r2SCAN with semicore states run on low-density a-InGaZnO4 model with ρ = 5.53 g·cm⁻³, In atom (bonded to 6 O at 2.08 to 2.50 Å), quenched sample no. 6, free of defects (remark: such values missed their lab check, which had only other elements; a learned potential made the glass) finished: quadrupole coupling C_Q of ¹¹⁵In = 150 MHz
r2SCAN-D4//ωB97X-D3(BJ) run on gaseous MoCl4(NEt2)⁻, triplet, anion of: tetrachloro(diethylamido)molybdenum (remark: the singlet is spin-contaminated, so the true gap is probably about twice this) finished: electronic energy of the singlet relative to the triplet = 0.40 eV
ωB97M-V//ωB97X-D3(BJ) run on gaseous ZnF(OH), name: fluoro(hydroxo)zinc finished: change in the cation's energy on relaxing from the neutral's geometry = -0.24 eV, change in the anion's energy on relaxing from the neutral's geometry = -0.49 eV
PBEsol ΔSCF on r2SCAN+rVV10 geometries run on α-cristobalite SiO2(101) with 4.9 single silanols per nm², C atom (in C7H12NOZr; bonded to 3 H and N; one of 2 alike) of the adsorbed product of the step O-Zr(C5H5)(NMe2)2* + H2O → O-Zr(C5H5)(NMe2)(OH)* + HNMe2 (earlier: ZrCp(NMe2)3 binds at O-H and loses NMe2 as HNMe2), coverage 0.61 per nm² (remark: not checked against measurements; the product may have lower forms) finished: core-level C 1s binding-energy shift (relative to C bonded to 3 H and N in gaseous ZrCp(NMe2)3) = 0.17 eV
r2SCAN+rVV10 run on amorphous SiO2 (OH/Si = 1/6, modeled as Si36O75H6), reaction Si-OH + HCl → Si-Cl + H2O of one molecule with one Si-OH bond, single typical site, bond length 1.62 Å, target Si coordination: 4 O, leaving O coordination: 1 H and 1 Si, angle to the bond at O: 122° (remark: this method missed its lab check on reaction energies; the glass is a bond-switching model) finished: free energy of reaction (each gas at 1 bar, with the by-product removed to the gas, 25 °C) = 0.40 eV, free energy of reaction (each gas at 1 bar, with the by-product removed to the gas, 400 °C) = 0.38 eV, free energy of reaction (each gas at 1 bar, with the by-product removed to the gas, 900 °C) = 0.37 eV
DD-r2SCAN run on 4H-silicon carbide, substitutional Be impurity at the C site, quasi-cubic (k) C site, total magnetic moment 0 μB for q = +2 and 1 μB for q = +1, metastable configuration for q = +1 (remark: it has rearranged away from the named sites; one charge is never the lowest (negative U); such values missed their lab check) finished: emission width at 0 K (electron capture at charge +2) = 0.37 eV, emission width at 0 K (hole capture at charge +1) = 0.39 eV
PBEsol ΔSCF on HSE06 geometries run on all-amorphous SiO2-on-InGaZnO4 stack, Si atom (bonded to 4 O at 1.60 to 1.63 Å; 5.0 Å into the amorphous SiO2 from the interface) in a stack (remark: atoms' shifts narrowly missed their lab check; one small model of the interface; the frozen core made Si's shifts 12% too large in test molecules) finished: core-level Si 2p binding-energy shift (relative to the mean line inside the amorphous SiO2) = -0.02 eV, initial-state part of the Si 2p shift (relative to the mean line inside the amorphous SiO2) = -0.08 eV, final-state (screening) part of the Si 2p shift (relative to the mean line inside the amorphous SiO2) = 0.06 eV
r2SCAN meta-GGA run on cubic ZrN (zirconium mononitride) (space group Fm-3m, No. 225), Sn diffusing interstitially (remark: not checked against measurements) finished: migration barrier (in all three dimensions) = 3.00 eV, solution energy at the highest saddle (against bulk Sn) = 15.28 eV, energy of the true interstitial above the lowest form, where it takes a host atom's site = 2.60 eV, migration barrier as a true interstitial, never resting on a host atom's site = 0.41 eV
r2SCAN+rVV10//rev-vdW-DF2 run on the reaction MoO2(NH)Cl2* → MoO2Cl2* + NH* on Mo/N-terminated β-Mo2N(001) (remark: this method puts whole depositions too far uphill) finished: reaction energy (each species adsorbed separately) = -1.46 eV
r2SCAN-D4//ωB97X-D3(BJ) run on reaction H2O2(g) → HO2(g) + H(g), parent molecule: hydrogen peroxide (remark: not checked against measurements) finished: bond dissociation energy at 0 K = 3.41 eV
HSE06 hybrid DFT run on monoclinic ZrO2 (space group P21/c), Ge on Zr's site next to interstitial O, in its lowest form at each charge (remark: not checked against measurements) finished: change in formation energy at a hydrostatic volume change of -1.5% (charge -2, Fermi level at the valence band top) = 3 meV, change in formation energy at a hydrostatic volume change of +1.5% (charge -2, Fermi level at the valence band top) = 23 meV, change in formation energy at -2% biaxial strain in the (001) plane (charge -2, Fermi level at the valence band top) = -145 meV, change in formation energy at +2% biaxial strain in the (001) plane (charge -2, Fermi level at the valence band top) = 157 meV, change in formation energy at -1% strain under uniaxial stress along [100] (charge -2, Fermi level at the valence band top) = -40 meV, change in formation energy at +1% strain under uniaxial stress along [100] (charge -2, Fermi level at the valence band top) = 50 meV
r2SCAN+rVV10 run on initially adsorbate-free monoclinic HfO2(001) (restructured, HF uptake of 11.4 molecules nm⁻²), removal of one surface atom as HfF4(g), simulation cell with a 1.05 nm² cross-section parallel to the surface (remark: not checked against measurements; a rebuilt layer, which a real surface needn't reach; an upper bound) finished: removal energy (at the easiest site found, with any ligands taken from the surface) = 4.86 eV
B2GP-PLYP-D3(BJ)//ωB97X-D3(BJ) run on the gas-phase ion-pair formation e⁻ + AsClBr → AsCl⁺ + Br⁻ + e⁻ (remark: not checked against measurements) finished: thermochemical threshold energy at 0 K = 8.26 eV
a collision-limit estimate on ωB97M-V//PBE0-D3(BJ) run on the gas-phase reaction IrI → Ir + I (remark: not checked against measurements; spin-orbit coupling is treated only roughly) finished: log10 of an upper bound on the high-pressure rate constant in s⁻¹ (200 °C) = -12.0, log10 of an upper bound on the high-pressure rate constant in s⁻¹ (300 °C) = -7.3, log10 of an upper bound on the high-pressure rate constant in s⁻¹ (400 °C) = -4.0
HSE06 hybrid DFT run on monoclinic HfO2, space group P21/c, with Si on 3.12% and Ti on 3.12% of cation sites, cell and ions relaxed to zero stress, single Hf30SiTiO64 SQS cell (remark: not checked against measurements) finished: calculated band gap (counting any defect levels) = 4.81 eV
scalar-relativistic PBE0 run on potassium–germanium neutral-atom pair in isolation, head-on impact, CM-frame energies, lowest electronic state obtained (remark: not checked against measurements) finished: distance of closest approach (at 1 eV) = 2.157 Å, distance of closest approach (at 3 eV) = 1.951 Å, distance of closest approach (at 10 eV) = 1.610 Å, distance of closest approach (at 30 eV) = 1.316 Å, distance of closest approach (at 100 eV) = 1.012 Å, distance of closest approach (at 300 eV) = 0.745 Å
r2SCAN meta-GGA run on non-crystalline In–Ga–Zn oxide with [In]:[Ga]:[Zn] = 1:4:1, O atom (bonded to 3 Ga; 2.79 Å from the defect) at an O vacancy (charge 0; the missing O was bonded to 3 Ga; nearest metals Ga at 1.4 Å, Ga at 1.6 Å, Ga at 2.1 Å, Ga at 2.8 Å and Ga at 3.4 Å) (remark: not checked against measurements; a learned potential made the glass; with the core hole its sign may differ) finished: initial-state O 1s binding-energy shift (relative to its element's mean in the defect-free film) = 0.00 eV, initial-state O 1s binding-energy shift (relative to the same atom without the defect) = -0.23 eV
r2SCAN+rVV10 run on polar orthorhombic (Pca21) Hf0.5Zr0.5O2 with Be on 9.38% of the cation sites and compensating vacancies on 4.69% of the O sites, stress-free, one quasi-random Zr15Hf14Be3O61 cell (remark: not checked against measurements) finished: calculated band gap (counting any defect levels) = 4.32 eV
ωB97M-V//ωB97X-D3(BJ) run on gas-phase dissociation SbHMe2 → SbHMe + CH3 (remark: not checked against measurements) finished: bond dissociation energy at 0 K = 2.45 eV
ωB97X-D3(BJ) run on gaseous AlH3(NCMe)⁺, doublet, cation of: (acetonitrile)trihydridoaluminium finished: zero-point energy = 1.782 eV
r2SCAN+rVV10 run on Si(100)-(2×1) with coadsorbed OH and H (one pair per dimer, all OH along one edge of the dimer row), band of the antisymmetric deformation of CH3 bonded to C (mixed with the scissor of CH2 bonded to C and N; antisymmetric deformation of CH3 bonded to N; 7 modes per cell) at the reacting site after the step O-H* + Hf(NEtMe)4 → O-Hf(NEtMe)3* + HNEtMe, cell covering 1.2 square nanometres (remark: not checked against measurements; this method's intensities are noisy on Si and Ge, and weak ones by twofold or more; the product may have lower forms) finished: infrared intensity (per cell, field normal to the surface) = 11 km/mol
r2SCAN-D4/SMD//B3LYP-D4 run on Ge–H bond cleavage in the germanium cluster model Ge(GeH3)2F-H by HF2⁻ in aqueous solution, 1 M etchant, 3 more waters treated explicitly, associative channel (remark: this method missed its lab check; no saddle was found, so a constrained structure stands in for it) finished: Gibbs energy of the first transition state relative to the separated reactants (Ge-F forms, 25 °C) = 32.9 kJ/mol
r2SCAN meta-GGA run on non-crystalline In–Ga–Zn oxide with [In]:[Ga]:[Zn] = 2:2:1, O atom (bonded to 1 Ga and 2 Zn; 3.37 Å from the defect) at interstitial H (charge -1; as H on metal; nearest metals Ga at 1.7 Å, Zn at 1.8 Å, Zn at 2.7 Å, Ga at 3.0 Å and Ga at 3.1 Å) (remark: not checked against measurements; a learned potential made the glass; usually not the lowest form at this charge; without the cell's charged background, about 0.2 eV higher per unit of positive charge; with the core hole its sign may differ) finished: initial-state O 1s binding-energy shift (relative to its element's mean in the defect-free film) = -0.47 eV, initial-state O 1s binding-energy shift (relative to the same atom without the defect) = 0.00 eV
r2SCAN meta-GGA run on a-Ga2O3, O atom (bonded to 3 Ga; 2.41 Å from the defect) at an O vacancy holding two H (charge +2; as one H on metal and a hydroxyl; the missing O was bonded to 3 Ga; nearest metals Ga at 1.8 Å, Ga at 1.8 Å, Ga at 2.6 Å, Ga at 3.1 Å and Ga at 3.5 Å) (remark: not checked against measurements; a learned potential made the glass; without the cell's charged background, about 0.2 eV higher per unit of positive charge; with the core hole its sign may differ) finished: initial-state O 1s binding-energy shift (relative to its element's mean in the defect-free film) = 0.67 eV, initial-state O 1s binding-energy shift (relative to the same atom without the defect) = 0.69 eV
DLPNO-CCSD(T)/CBS//B3LYP-D4 plus ωB97M-V/SMD solvation run on oxidation of the Si–Si bond in the silicon cluster model Si(SiH3)F2-SiH3 by HO2⁻ in aqueous solution, multistep oxidation in 1 M etchant with 3 extra explicit solvent waters (remark: this method missed its lab check; the change with temperature is unreliable) finished: log10 of the Eyring rate per bond in s⁻¹ (80 °C, 1 mol/L of etchant) = 7.5
r2SCAN+rVV10 run on antipolar orthorhombic (Pbca) HfO2 with Si on 6.25% of the cation sites, with the dopants filling adjacent cation planes in turn, normal to the polar phase's c axis, Hf30Si2O64 supercell, zero stress finished: volume per cation site = 32.89 Å³
ωB97M-V//ωB97X-D3(BJ) run on gaseous Ir(acac)(C4H6), name: (acetylacetonato)(butadiene)iridium finished: change in the cation's energy on relaxing from the neutral's geometry = -0.19 eV
harmonic transition-state theory on optB88-vdW//rev-vdW-DF2 run on reaction Al(CH3CH(CH3)O)(N(CH3)2)2* → Al(N(CH3)2)2* + CH3CH(CH3)O* on Al-terminated γ-TiAl(110) (remark: the same calculation in rev-vdW-DF2 missed its lab check on barriers) finished: log10 of the forward rate constant in s⁻¹ (200 °C) = 5.9, log10 of the forward rate constant in s⁻¹ (300 °C) = 7.3, log10 of the forward rate constant in s⁻¹ (400 °C) = 8.2, log10 of the backward rate constant in s⁻¹ (300 °C, per site at unit coverages) = 6.5, log10 of the reaction probability per collision from the gas (300 °C) = 0.0
r2SCAN meta-GGA run on wurtzite AlN co-doped with Mg (16.7% of cation sites) and Ta (8.33% of cation sites), (0001) thin film under +1% biaxial strain, one quasirandom Al36Mg8Ta4N48 supercell, monodomain state (remark: not checked against measurements) finished: elastic constant C11 = 324 GPa, elastic constant C12 = 120 GPa, elastic constant C13 = 109 GPa, elastic constant C33 = 257 GPa, elastic constant C44 = 109 GPa
HSE06 on r2SCAN geometries run on non-crystalline In–Ga–Zn oxide with [In]:[Ga]:[Zn] = 2:1:1, O atom (bonded to 4 In at 2.07 to 2.33 Å), quenched sample no. 6, free of defects (remark: such values missed their lab check; a learned potential made the glass; the sign means little, as η is near 1) finished: quadrupole coupling C_Q of ¹⁷O = -2.68 MHz
r2SCAN meta-GGA run on interstitial H in amorphous In-Ga-Zn oxide (In:Ga:Zn = 5:1:6), mean over O sites bonded to 1 Ga + 3 Zn (remark: a learned potential made the glass; not checked against measurements) finished: energy relative to the average O site (charge +1) = 0.25 eV
ωB97M-V/SMD//B3LYP-D4 with no outer waters and a literature proton hydration energy run on formation of neutral [Cu(C3H2O4)(H2O)3] plus H2O and H⁺ from the [Cu(C3H3O4)(H2O)4]⁺ cation in water, ligand, in any protonation state: malonate (remark: this method missed its lab check; the method's mean absolute error on like measurements is 4.1 log units) finished: pKa at 25 °C = -3.5, standard Gibbs energy of reaction at 25 °C = -20.2 kJ/mol